According to r²SCAN+rVV10, Sr4BiO7 (space group P21) has a mean atomic volume of 16 Å3/atom.